Simulation summary

compound & space group & case & theory & remark & result \\
\hline
La/Ta co-doped tetragonal HfO2 (P42/nmc) with 6.25% La and 6.25% Ta on the cation sites & - & clamped to the polar phase's (001) plane at -2% biaxial strain, in its own lowest orientation, one quasi-random Hf28La2Ta2O64 cell & r2SCAN & not checked against measurements; the tetragonal cell is distorted, and is tetragonal only on average & mean optical permittivity 4.66 \\
CHOH on ethylbenzene-modified Mo(110) (1.7 ethylbenzene molecules nm⁻²) & - & 1.75 nm² cell, PhEt: ethylbenzene & rev-vdW-DF2 & the search may have missed a lower arrangement of the layer & net Bader charge on the adsorbate -0.85 e; work function change on adsorption -0.02 eV; highest harmonic wavenumber of the adsorbate 3429 cm-1 \\
wurtzite Al0.75Sc0.25N doped with 16.7% Ga on the cation sites & - & stress-free, one quasi-random Al28Sc12Ga8N48 cell, lowest unconstrained path found for polarization reversal in 48 formula units & HSE06 on r2SCAN+rVV10 geometries & not checked against measurements & switching barrier 75.0 meV per formula unit \\
gas-phase reaction Cr(CO)5(PH3) → Cr(CO)4(PH3) + CO & - & - & ωB97M-V//PBE0-D3(BJ) & this method missed its lab check & bond dissociation enthalpy at 298 K 163.1 kJ/mol; Gibbs energy of reaction at 298 K and 1 bar 112 kJ/mol; Gibbs energy of reaction at 500 K and 1 bar 76 kJ/mol; Gibbs energy of reaction at 700 K and 1 bar 40 kJ/mol \\
Fd-3m Ge_(1−x)B_x with x = 1.56% (6.8×10²⁰ substitutional B atoms per cm³) & - & periodic array of neutral dopants, at the undoped r2SCAN lattice, no spin-orbit coupling, conduction band edge taken at L & r2SCAN & not checked against measurements & shift of the valence band edge on doping (aligned at the host's cores) 0.048 eV; spectral weight kept by the valence band edge 99 %; share of the valence band edge on B 1.2 %; shift of the conduction band edge on doping (aligned at the host's cores) 0.021 eV; spectral weight kept by the conduction band edge 99 %; share of the conduction band edge on B 0.6 % \\
Si30C10O55H30 supercell representing OSG (SiCOH) with 1 terminal methyl per 3 Si & - & one Cl2 molecule, at one cell's bottleneck, in a ring of 13 Si and 13 O atoms, centred 1.66 Å from the nearest atom of the undisturbed glass, closest contact Cl to H 2.61 Å & PBE0-D3(BJ) on r2SCAN+rVV10 geometries & not checked against measurements; the glass is a bond-switching model; a lower path may be missing & barrier to permeation (highest point of the easiest path through the glass, relative to the free gas) 0.74 eV; barrier to diffusion (highest point of the easiest path through the glass, relative to the lowest site) 1.24 eV \\
adsorbate-free Ge(100) with buckled Ge-Ge dimers in a p(2×2) arrangement & - & Mo atom (in C5MoO5; bonded to 5 C, and to 2 Ge of the surface) of reacted Mo(CO)6 (split into C5MoO5 (on Ge) and CO (on Ge)), coverage 0.78 per nm² & HSE06 ΔSCF on r2SCAN+rVV10 geometries & not checked against measurements; other products may be lower; less sure for a transition metal in a compound & core-level Mo 3d5/2 binding-energy shift (relative to Mo bonded to 6 C in gaseous hexacarbonylmolybdenum) -1.69 eV \\
gas-phase reaction CoCp(CO) + SiH3OH → CoH(OSiH3)Cp(CO) & - & second reactant: a molecular model of a lone silanol, in its smallest model; surface modeled: silica & CCSD(T)//ωB97X-D3(BJ) & not checked against measurements & reaction enthalpy at 298 K -26.6 kJ/mol \\
polar orthorhombic ZrO2 & - & Mn at an interstitial site (Mn_i) & DD-RSH-CAM & a lower state may be missing; less sure for a partly filled d or f shell; a charge may not be stable; this method missed its lab check & transition level above valence band (+1/0) 5.31 eV; transition level below conduction band (+1/0) 1.16 eV; transition level above valence band (0/-1) 5.46 eV; transition level below conduction band (0/-1) 1.01 eV; transition level above valence band (-1/-2) 5.79 eV; transition level below conduction band (-1/-2) 0.68 eV \\
the gas-phase dissociative ionization e⁻ + SnF → Sn + F⁺ + 2 e⁻ & - & - & CCSD(T)//ωB97X-D3(BJ) & not checked against measurements; an atom's spin-orbit lowering may be too small & thermochemical threshold energy at 0 K 22.22 eV \\
wurtzite ZnO & P6_3mc & Mo incorporated on the Zn sublattice (Mo_Zn) & r2SCAN with HSE06 band edges & a further charge may be stable & highest stable charge 4 e; lowest stable charge 1 e \\
wurtzite Al0.67Sc0.33N with Be on 2.08% of the cation sites and O on 2.08% of the anion sites & - & stress-free, one quasi-random Al31Sc16BeN47O cell, lowest unconstrained path found for polarization reversal in 48 formula units & LDA & not checked against measurements & switching barrier 58.3 meV per formula unit \\
WF5 + CH3F abstraction channel of the gas-phase WF6 + CH3 reaction & - & - & transition-state theory with Eckart tunneling on CCSD(T)//ωB97X-D3(BJ) & not checked against measurements; strong spin-orbit coupling is left out; its basis overbinds saddles with such heavy atoms, so the barrier is probably too low & log10 of the rate constant in cm³ molecule⁻¹ s⁻¹ (100 °C, high-pressure limit) -24.4; log10 of the rate constant in cm³ molecule⁻¹ s⁻¹ (200 °C, high-pressure limit) -21.7; log10 of the rate constant in cm³ molecule⁻¹ s⁻¹ (300 °C, high-pressure limit) -19.8; log10 of the rate constant in cm³ molecule⁻¹ s⁻¹ (400 °C, high-pressure limit) -18.5 \\
pristine rhodium (111) substrate & - & S atom (bonded to 3 Rh of the surface) of adsorbed atomic S, coverage 1.01 per nm² & r2SCAN on r2SCAN+rVV10 geometries & - & Bader charge of S (ground state) -0.25 e; Bader charge of S (with the core hole, counting its charge) -0.33 e; adsorbate's gain of Bader electrons with the core hole (which overstates the charge transfer) 1.08 \\
surface reaction HBr* + O* → OH* + Br* on the Si-terminated Mo3Si(110) surface & - & - & harmonic transition-state theory on RPBE//rev-vdW-DF2 & no saddle was found on the path & log10 of the backward rate constant in s⁻¹ (300 °C, per site at unit coverages) 2.9 \\
wurtzite GaN doped with 50% Sc on the cation sites & - & stress-free, one quasi-random Ga24Sc24N48 cell, uniform polarization reversal through the layered hexagonal structure & HSE06 on r2SCAN+rVV10 geometries & - & calculated band gap (at the transition state) 2.55 eV \\
homogeneous gas-phase silylation step WOF4 + SiH4 → WO(SiH3)F3 + HF & - & - & ωB97M-V//ωB97X-D3(BJ) (ωB97X-V for some structures) & - & Eckart tunneling factor at the highest transition state (100 °C) 2.6; Eckart tunneling factor at the highest transition state (200 °C) 1.8; Eckart tunneling factor at the highest transition state (300 °C) 1.5; Eckart tunneling factor at the highest transition state (400 °C) 1.3 \\
NiAl & Pm-3m & Si_Ni at the (110) APB, with a shift of 1/2[1-11], after sliding sideways from the ideal structure & PBEsol on r2SCAN geometries & not checked against measurements & segregation energy (on the site nearest the fault plane, negative if bound) -0.725 eV \\
(111)-oriented CoSi2 with a bare surface ending in the atomic planes Si, Co, Si & - & surface Si atom (bonded to 3 Co and Si, and to W of the adsorbate; level with the adsorbate-free surface's top heavy atom; one of 2 alike) beside reacted W(CO)6 (split into C5O5W (on Co and Si) and CO (on Co)), coverage 0.91 per nm² & PBEsol ΔSCF on r2SCAN+rVV10 geometries & its lab check passed, but had no case like this; other products may be lower & core-level Si 2p3/2 binding energy (from the Fermi level, calibrated to one measured line) 99.14 eV; core-level Si 2p3/2 binding-energy shift (relative to the substrate's own line) -0.44 eV \\
lone potassium atom on a free-standing one-layer 1T-SnS2 membrane with one missing S atom in the top face & - & - & HSE06+rVV10 on r2SCAN+rVV10 geometries & not checked against measurements & barrier to pass through the sheet from where it lands (from above) 2.17 eV; barrier to pass through the sheet from where it lands (from below) 2.51 eV \\
rutile TiO2 & - & F at an interstitial site (F_i) & DD-RSH-CAM & a lower state may be missing; this method missed its lab check & lowest stable charge -1 e \\
atomic O adsorbed on bare C54-TiSi2(001) & - & coverage 0.64 per nm² & optB88-vdW & not checked against measurements; the thin slab distorts; the surface is metastable, as it has a lower form & adsorption energy (negative if bound) -7.21 eV; adsorption energy (against half a free O2 molecule) -4.23 eV \\
SOF3⁺ → O⁺ + SF3 in the gas phase & - & - & ωB97M-V//ωB97X-D3(BJ) & not checked against measurements & dissociation energy at 0 K 9.07 eV \\
amorphous InGaZnO_x (In/Ga/Zn molar ratio 4/1/1) & - & 102 O atoms, defect-free, quenched sample 3 & r2SCAN & such values missed their lab check; a learned potential made the glass & mean size of the quadrupole coupling C_Q of ¹⁷O (over all) 3.24 MHz; mean size of the quadrupole coupling C_Q of ¹⁷O (over the 34 bonded to 3 metals) 4.75 MHz; mean size of the quadrupole coupling C_Q of ¹⁷O (over the 67 bonded to 4 metals) 2.51 MHz \\
diamond cubic Si & Fd-3m & Si–Ge defect pair (Si_i–Ge_Si), charge -1, spin 1/2, about Cs symmetry, nucleus: Ge with 4 Si at 2.34 to 2.53 Å, part of the defect and with the most spin & PBEsol on HSE06 geometries & probably depends on the cell's size; sensitive to the k-mesh & net spin on the atom (in its Voronoi cell) 0.090 electrons \\
solid Ru(tmeda)(acac)2 & - & molecular crystal, space group P-1, 2 formula units per primitive cell & rev-vdW-DF2 & - & density 1.520 g/cm³ \\
wurtzite Al0.75Sc0.25N with B on 8.33% of the cation sites & - & (0001) film at -2% biaxial strain, one quasi-random Al32Sc12B4N48 cell, single domain & r2SCAN+rVV10 & not checked against measurements & piezoelectric constant e33 1.71 C/m²; piezoelectric constant e31 -0.65 C/m²; piezoelectric constant e15 -0.44 C/m²; piezoelectric constant e31,f of a clamped film -1.39 C/m² \\
H3PO4-induced Si–N scission of Si(OSiH3)(NH2)2-NHSiH3 (SiON cluster model) in water & - & 3 further explicit waters, etchant at 1 mol/L, an alternative to the lowest path found, associative path & ωB97M-V/C-PCM//B3LYP-D4 & this method missed its lab check; rough, as a constrained structure stands in for a saddle; ωB97M-V's Si-N barriers are far below those from measured etch rates & Gibbs energy barrier at 25 °C (largest rise from the reactants or any minimum reached first) 82.0 kJ/mol \\
Ru(chd)(CO)2 adsorbed on Ru(0001) & - & chd: 1,3-cyclohexadiene & rev-vdW-DF2 & - & net Bader charge on the adsorbate -0.82 e; work function change on adsorption (one adsorbate per 1.59 nm²) -0.63 eV; highest harmonic wavenumber of the adsorbate 3103 cm-1 \\
wurtzite AlN & P63mc & Si on Al's site, charge 0, spin 1/2, about Cs symmetry, nucleus: Al with 4 N at 1.88 to 1.95 Å, 2.85 Å from the atom with the most spin, mean of 2 alike & HSE06 & this charge is never the stable one & quadrupole coupling eQVzz/h of ²⁷Al -2.75 MHz; field-gradient asymmetry η 0.38; net spin on the atom (in its Voronoi cell) 0.113 electrons; net s spin on the atom (in its PAW sphere) 0.002 electrons; net p spin on the atom (in its PAW sphere) 0.015 electrons; net d spin on the atom (in its PAW sphere) 0.013 electrons \\
gas-phase electron-impact dissociative ionization Te(NH2) + e⁻ → NH2⁺ + Te + 2e⁻ & - & - & B2GP-PLYP-D3(BJ)//ωB97X-D3(BJ) & not checked against measurements & thermochemical threshold energy at 0 K 13.27 eV \\
the reaction NH2* → NH* + H* on Si-terminated tetragonal WSi2(112) & - & - & r2SCAN+rVV10//rev-vdW-DF2 & not checked against measurements & reaction energy (each species adsorbed separately) -0.07 eV \\